Simulation summary

(101) face of α-cristobalite (SiO2) bearing 4.9 single silanols (≡Si–OH) per square nanometre, reaction O-H* + Ti(OEt)4 → O-Ti(OEt)3* + EtOH (first ligand exchange), 1.63 nm² supercell
functional: transition-state theory on r2SCAN+rVV10
remark: this method missed its lab check on barriers; the products lie above the transition state
base-10 log of the elementary-step rate constant, in s⁻¹, from the adsorbed initial state at 100 °C: 11.1
base-10 log of the elementary-step rate constant, in s⁻¹, from the adsorbed initial state at 200 °C: 11.4
base-10 log of the elementary-step rate constant, in s⁻¹, from the adsorbed initial state at 300 °C: 11.6
base-10 log of the elementary-step rate constant, in s⁻¹, from the adsorbed initial state at 400 °C: 11.7

beta-Ga2O3 (space group C2/m, #12), Si interstitial, charge state +4
functional: PBEsol (partly with r2SCAN force constants) + T-matrix
remark: not checked against measurements; the defect's scattering is probably a little low; a charged defect's resonance can depend on the cell's size; rough, as a distortion around the defect is nearly unstable
lowest resonant phonon-scattering frequency, sharp or broad, from the scattering phase shifts: 1.1 THz

the gas-phase oxidative addition RhCl(PF3) + SiHCl3 → RhH(SiCl3)Cl(PF3)
functional: PBE0-D3(BJ)//ωB97X-D3(BJ)
remark: the same calculation in ωB97M-V missed its lab check on transition metals' reaction enthalpies
ΔH_rxn at 298 K: -185.9 kJ/mol

INT3 species formed when water, helped by NH3, cleaves the Si-N bond of the silicon nitride cluster model Si(NH2)(OH)2-N(SiH3)2 in aqueous solution, 3 further explicit waters, etchant at 1 mol/L, associative path; at this point: adduct
functional: B3LYP-D4/C-PCM
length of the Si–N bond to the leaving group: 2.061 Å

wurtzite GaN, Ge substituting for Ga next to the F interstitial, charge +1, spin 1/2, about C1 symmetry, nucleus: Ga with 4 N at 1.95 to 1.97 Å, 2.65 Å from the atom with the most spin
functional: PBEsol on HSE06 geometries
remark: this charge is never the stable one; the isotropic part lacks core polarization
A_iso(⁶⁹Ga): -18.7 MHz
dipolar hyperfine coupling T(⁶⁹Ga) (A∥ = A_iso + 2T): 1.06 MHz

baddeleyite-type HfO2, Ba substituting for Hf next to Ti substituting for Hf, charge -3, spin 1/2, about C1 symmetry, nucleus: Hf with 7 O at 2.03 to 2.26 Å, 3.34 Å from the atom with the most spin
functional: DD-PBE0 on HSE06 geometries
Voronoi atomic spin population ρ: 0.004 electrons

a shorted capacitor of polar (Pca21) Hf0.5Zr0.5O2 (001) between W(110) electrodes, 8 cation planes thick, ordered alloy, bcc W strained to fit the film, abrupt single-domain model, polarization counted from cubic fluorite, with Nb in place of the metal of the electrode's first plane at its top interface
functional: r2SCAN+rVV10
remark: not checked against measurements
ΔΦBn (mean of top and bottom interfaces, up minus down polarization): -0.26 eV
[E(P↑) − E(P↓)]/A: 0.72 J/m²
top-contact voltage for zero energy difference between opposite polarizations, to linear order: -0.62 V

Zn-substituted wurtzite BeO (41.7% cation-site substitution), 0 GPa, one Be28Zn20O48 quasirandom supercell, lowest of the unconstrained ferroelectric switching paths found, 48 formula units
functional: DFT (r2SCAN)
remark: not checked against measurements
ΔEsw (switching barrier): 47.4 meV per formula unit

bare CoSi2(111), ending in a Si-Co-Si trilayer, ordered monolayer of the phosphonic acid C8H19O3P (R-PO(OH)2 → RPO3H* + ½ H2, R = octyl), molecules packed at 3.28 per nm², 2 to a cell
functional: rev-vdW-DF2
remark: not checked against measurements
work function of the bare surface: 5.32 eV

perovskite SrZrO3 with 2 La for Sr and 1 Sr vacancy in 8 formula units, lowest arrangement found, stress-free, space group Pm
functional: DD-PBE0 on r2SCAN+rVV10 geometries
remark: not checked against measurements
theoretical bandgap: 5.79 eV

bare Pt(111) surface, O atom (in C3NiO3; bonded to C; O-C 1.16 Å; one of 2 alike) of the adsorbed product of the step Ni(CO)4 → Ni(CO)3* + CO*, at a coverage of 0.94/nm²
functional: r2SCAN on r2SCAN+rVV10 geometries
remark: the program warned about the relaxation's electronic state; the product may have lower forms
atoms-in-molecules (AIM) charge on O in the ground state: -1.10 e
Bader charge on core-ionised O, counting the hole's positive charge: -0.72 e
adsorbate's uptake of Bader electrons in response to core ionisation (overstates the charge transfer): 0.87

interstitial hydrogen near the interface between amorphous Al2O3 and bixbyite In2O3(001), 2.6 Å into the bixbyite In2O3 from interface 2, bonded to 1 O at charge +1, bonded to 1 Al + 1 In at charge -1
functional: hybrid DFT (HSE06)
remark: one site in one model; one charge is only metastable; not converged with the cell's size; its depth differs with its charge; this method missed its lab check; includes rebonding
mass-weighted atomic displacement on charge capture or emission, ΔQ (+1/-1): 18.1 amu^½ Å

Si(OSiH3)2(SiH3)-H + H2O2 + HF reaction in water oxidizing the Si-H bond (cluster model of silicon's native oxide), 1 mol dm⁻³ preassociated etchant, 3 further water molecules treated explicitly, oxidation in more than one elementary step
functional: ωB97M-V/SMD//B3LYP-D4
remark: this method missed its lab check
Gibbs free energy barrier at 25 °C (largest rise from the reactants or any preceding minimum): 130.0 kJ/mol
log10 k (Eyring, per bond, k in s⁻¹, 25 °C, 1 M preassociated etchant): -10.0

non-crystalline In–Ga–Zn oxide with [In]:[Ga]:[Zn] = 1:4:1, O atom (neighbours Ga at 1.89 Å (which has 4 O), In at 2.11 Å (5 O), Ga at 2.16 Å (5 O), In at 2.21 Å (6 O)), pristine, quenched model 2, 1 eV broadening, energies calibrated against the measured ZnO peak
functional: r2SCAN with half a core hole
remark: such values missed their lab check; a learned potential made the glass
onset energy of the oxygen K-edge NEXAFS spectrum at the 0.25 Mb level: 532.28 eV
center of mass of the O K-edge XAS spectrum between 528 and 548 eV: 539.12 eV
location of the 1st of 3 maxima in the O K-edge absorption cross-section: 534.7 eV
position of the 2nd of 3 oxygen K-edge absorption peaks: 537.3 eV
hν at O K-edge XAS peak 3 of 3: 546.5 eV

Ru (space group P6_3/mmc, #194), Br atom adsorption on the (0001) surface, unreconstructed vicinal (01-19) surface, alternating A and B steps, mean terrace width 10.5 Å, one Br per 8.1 Å of step, Br in an hcp site at the close-packed A step (square microfacet), bound to 2 step-edge and 1 terrace Ru atoms
functional: DFT (PBEsol)
remark: not checked against measurements
energy relative to the most stable terrace site: -0.06 eV

InAs(110), clean surface, band of the umbrella of CH3 bonded to N (mixed with the antisymmetric deformation of CH3 bonded to Si; 2 modes per cell) at the reacting site after the step SiMe3(NMe2) → SiMe3* + NMe2*, cell area 1.6 nm²
functional: rev-vdW-DF2
remark: the product may have lower forms
mean harmonic wavenumber weighted by IR intensity: 1387 cm-1

N-substituted SrZrO3 perovskite (2 N replacing O, 1 O vacancy, 8-f.u. cell), lowest-energy configuration found, zero stress, space group P1
functional: r2SCAN+rVV10
remark: not checked against measurements
VBM N fraction: 0.51
VBM O fraction: 0.36
VBM Sr fraction: 0.07
VBM Zr fraction: 0.06
relative contribution of Zr orbitals to the CB edge: 0.44
relative contribution of Sr orbitals to the CB edge: 0.24

gaseous ScCl3(thf)⁺, doublet, cation of: trichloro(tetrahydrofuran)scandium
functional: ωB97X-D3(BJ)
maximum Hirshfeld atomic spin population for Cl: 0.50
Hirshfeld spin population on the tetrahydrofuran ligand: 0.00

Ge(100)-(2×1):OH,H (one OH and one H per dimer, same-side OH ordering along the row), recoil ejection of GeH from the surface, 8.223 eV center-of-mass recoil of GeH along the outward normal, with its Ge atom 2.12 Å below the highest atom and 3 Ge-Ge bonds to the substrate, cell area 1.28 nm², T = 0 K, one trajectory
functional: r2SCAN molecular dynamics
ΔE_pot(t = 124.71 fs): 5.56 eV
ΔE_pot(t = 154.81 fs): 6.12 eV
ΔE_pot(t = 187.88 fs): 6.09 eV

Sc2O3 glass, one He atom, at rest in the lowest-energy site of one cell, centered 2.19 Å from the nearest atom of the pristine glass, shortest contact He–O 2.31 Å
functional: r2SCAN+rVV10
remark: a learned potential made the glass
Bader topological charge of He: -0.05 e
max. glass-atom displacement: 0.16 Å
deformation energy of the glass: 0.05 eV

bare Mo(110) surface, O atom (bonded to C, and to 2 Mo of the surface) of intact adsorbed HCHO, at a coverage of 0.89/nm²
functional: r2SCAN+rVV10
oxygen–carbon bond length: 1.43 Å
shortest O–Mo bond length to the surface: 2.07 Å
max. O-Mo bond length (adsorbate-substrate): 2.20 Å
perpendicular height above the outermost heavy atom of the adsorbate-free substrate: 1.7 Å

4H-SiC, P substituting for Si next to S substituting for C, ground-state configuration in each charge state
functional: DD-r2SCAN
remark: not checked against measurements
lowest principal value of the force dipole tensor at defect charge q = +1, Fermi level at the top of the valence band (positive when it dilates the crystal): 8.3 eV
middle eigenvalue of the elastic dipole tensor, charge state +1, EF at the valence band maximum (positive for lattice expansion): 12.8 eV
elastic dipole tensor, max. principal value (q = +1, EF at VBM, > 0 for expansion): 21.7 eV

6-atom In cluster adsorbed on Si(111) whose top Si atoms each carry one CH3, unreacted on the surface
functional: HSE06+D3(BJ)//r2SCAN+rVV10
remark: the same calculation in r2SCAN+rVV10 missed its lab check; may include a change of the surface itself
total energy difference, heaped or upright configuration minus flat-lying configuration: -0.15 eV

bixbyite In2O3 (space group Ia-3, #206), Br substituting for O, charge +2, spin 1/2, about C1 symmetry, nucleus: In with 6 O at 2.08 to 2.30 Å, 2.3 Å from the atom with the most spin
functional: DD-PBE0 on HSE06 geometries
NQCC of ¹¹⁵In: 153 MHz
Voronoi atomic spin population ρ: 0.000 electrons